Calculated properties

| Crystal | Case | Method | Remark | Result |
|---|---|---|---|---|
| amorphous InGaZnO4 of low density (5.24 g/cm³) | O atom (bonded to 1 In, 1 Ga and 1 Zn at 1.80 to 2.09 Å), defect-free, quenched sample 5 | HSE06 on r²SCAN geometries | such values missed their lab check; a learned potential made the glass | ¹⁷O quadrupolar coupling constant C_Q 5.96 MHz |
| amorphous In-Ga-Zn oxide (In:Ga:Zn = 2:3:1) | O atom (bonded to 1 In and 2 Ga; 3.42 Å from the defect) at interstitial H (charge +1; as a hydroxyl; nearest metals Ga at 2.4 Å, In at 2.6 Å, In at 2.9 Å, Zn at 3.0 Å and Ga at 3.1 Å) | LAK on r²SCAN geometries | such values missed their lab check; a learned potential made the glass; includes a lasting rearrangement of the glass | ¹⁷O quadrupolar coupling constant C_Q 6.10 MHz |
| In-Zn-O in the amorphous phase (In:Zn at. ratio 1:2) | O atom (bonded to 1 In and 3 Zn; 3.40 Å from the defect) at interstitial H (charge +1; as a hydroxyl; nearest metals Zn at 2.4 Å, Zn at 2.6 Å, Zn at 2.6 Å, Zn at 2.6 Å and Zn at 2.7 Å) | r2SCAN meta-GGA | such values missed their lab check; a learned potential made the glass; the structure isn't a minimum in HSE06 | ¹⁷O quadrupolar coupling constant C_Q -3.41 MHz; asymmetry parameter η of the electric field gradient tensor 0.46 |
| a-InGaZnO (In:Ga:Zn = 2:2:1) | O atom (bonded to 1 In and 2 Ga; 1.69 Å from the defect) at interstitial H (charge +1; as a hydroxyl; nearest metals Ga at 2.3 Å, Ga at 2.5 Å, Ga at 2.5 Å, In at 2.6 Å and Zn at 3.0 Å) | HSE06 on r²SCAN geometries | such values missed their lab check; a learned potential made the glass | ¹⁷O quadrupolar coupling constant C_Q 4.25 MHz |
| amorphous-phase In₂O₃ | O atom (bonded to 4 In; 3.64 Å from the defect) at interstitial H (charge +1; as a hydroxyl; nearest metals In at 2.5 Å, In at 2.5 Å, In at 2.6 Å, In at 2.7 Å and In at 2.8 Å) | HSE06 on r²SCAN geometries | such values missed their lab check; a learned potential made the glass | ¹⁷O quadrupolar coupling constant C_Q -3.37 MHz |
| amorphous In-Ga-Zn oxide (In:Ga:Zn = 5:1:6) | O atom (bonded to 2 In and 1 Zn; 2.95 Å from the defect) at interstitial H (charge -1; as H on metal; nearest metals In at 1.9 Å, In at 2.0 Å, In at 2.2 Å, Zn at 2.9 Å and In at 3.5 Å) | LAK on r²SCAN geometries | such values missed their lab check; a learned potential made the glass; usually not the lowest form at this charge; includes a lasting rearrangement of the glass | ¹⁷O quadrupolar coupling constant C_Q 4.49 MHz |
| a-InGaZnO (In:Ga:Zn = 10:1:1) | O atom (bonded to 2 In and 2 Zn; 3.44 Å from the defect) at an O vacancy holding two H (charge 0; as two H on metals; the missing O was bonded to 3 In and 1 Zn; nearest metals In at 2.1 Å, In at 2.2 Å, Zn at 2.3 Å, In at 3.1 Å and In at 3.2 Å) | r2SCAN meta-GGA | such values missed their lab check; a learned potential made the glass | ¹⁷O quadrupolar coupling constant C_Q 2.17 MHz; asymmetry parameter η of the electric field gradient tensor 0.21 |
| a-InGaZnO (In:Ga:Zn = 2:1:1) | O atom (bonded to 1 In, 1 Ga and 2 Zn at 1.87 to 2.13 Å), defect-free, melt-quenched sample 6 | LAK on r²SCAN geometries | such values missed their lab check; a learned potential made the glass | ¹⁷O quadrupolar coupling constant C_Q 2.41 MHz |
| a-InGaZnO (In:Ga:Zn = 1:1:2) | O atom (bonded to 1 In and 3 Zn; to 1 Ga and 2 Zn without the defect; 2.38 Å from the defect) at interstitial H (charge -1; as a hydroxyl; nearest metals Zn at 2.4 Å, Zn at 2.5 Å, In at 2.7 Å, Zn at 2.8 Å and Zn at 3.3 Å) | r2SCAN meta-GGA | such values missed their lab check; a learned potential made the glass; metals trap two of the electrons, and in HSE06 such forms are almost never as stable as charge +1; includes a lasting rearrangement of the glass | ¹⁷O quadrupolar coupling constant C_Q 1.77 MHz; asymmetry parameter η of the electric field gradient tensor 0.78 |
| a-InGaZnO (In:Ga:Zn = 3:2:1) | O atom (bonded to 2 In, 1 Ga and 1 Zn; 2.72 Å from the defect) at an O vacancy holding one H (charge +1; as H on metal; the missing O was bonded to 3 In and 1 Ga; nearest metals Ga at 2.1 Å, In at 2.2 Å, In at 2.3 Å, In at 2.6 Å and Zn at 3.6 Å) | r2SCAN meta-GGA | such values missed their lab check; a learned potential made the glass | ¹⁷O quadrupolar coupling constant C_Q -3.11 MHz; asymmetry parameter η of the electric field gradient tensor 0.37 |
| a-InGaZnO (In:Ga:Zn = 4:1:1) | O atom (bonded to 4 In; to 3 In without the defect; 3.09 Å from the defect) at interstitial H (charge +1; as a hydroxyl; nearest metals In at 2.6 Å, In at 2.6 Å, In at 2.7 Å, In at 3.2 Å and In at 3.5 Å) | HSE06 on r²SCAN geometries | such values missed their lab check; a learned potential made the glass; the structure isn't a minimum in HSE06 | ¹⁷O quadrupolar coupling constant C_Q 3.19 MHz |
| a-InGaZnO (In:Ga:Zn = 3:1:2) | O atom (bonded to 1 In, 2 Ga and 1 Zn; 3.11 Å from the defect) at an O vacancy holding one H (charge -1; as H on metal; the missing O was bonded to 2 In and 1 Ga; nearest metals In at 2.0 Å, In at 2.3 Å, Ga at 2.4 Å, Ga at 3.0 Å and Zn at 3.5 Å) | r2SCAN meta-GGA | such values missed their lab check; a learned potential made the glass; metals trap two of the electrons, and in HSE06 such forms are almost never as stable as charge +1 | ¹⁷O quadrupolar coupling constant C_Q -2.65 MHz; asymmetry parameter η of the electric field gradient tensor 0.47 |
| a-InGaZnO (In:Ga:Zn = 2:1:2) | O atom (bonded to 2 In and 2 Ga; 2.43 Å from the defect) at an O vacancy (charge 0; the missing O was bonded to 1 In and 2 Ga; nearest metals Ga at 1.2 Å, In at 1.9 Å, Ga at 2.1 Å, Ga at 3.3 Å and Zn at 3.4 Å) | HSE06 on r²SCAN geometries | such values missed their lab check; a learned potential made the glass; it may ionize in a larger cell | ¹⁷O quadrupolar coupling constant C_Q -3.56 MHz |
| a-InGaZnO (In:Ga:Zn = 1:2:1) | O atom (bonded to 3 Ga and 1 Zn at 1.92 to 2.06 Å), defect-free, melt-quenched sample 1 | LAK on r²SCAN geometries | such values missed their lab check; a learned potential made the glass | ¹⁷O quadrupolar coupling constant C_Q 2.81 MHz |
| amorphous In-Ga-Zn oxide (In:Ga:Zn = 1:1:4) | O atom (bonded to 1 In, 1 Ga and 1 Zn at 1.86 to 2.06 Å), defect-free, quenched sample 1 | r²SCAN with semicore states | such values missed their lab check; a learned potential made the glass | ¹⁷O quadrupolar coupling constant C_Q 5.38 MHz |
| Ga-Zn-O in the amorphous phase (Ga:Zn at. ratio 1:1) | O atom (bonded to 2 Ga and 1 Zn; 2.76 Å from the defect) at interstitial H (charge -1; as a hydroxyl; nearest metals Ga at 2.3 Å, Zn at 2.5 Å, Zn at 2.8 Å, Zn at 2.9 Å and Zn at 3.0 Å) | LAK on r²SCAN geometries | such values missed their lab check; a learned potential made the glass; metals trap two of the electrons, and in HSE06 such forms are almost never as stable as charge +1; includes a lasting rearrangement of the glass | ¹⁷O quadrupolar coupling constant C_Q 4.40 MHz |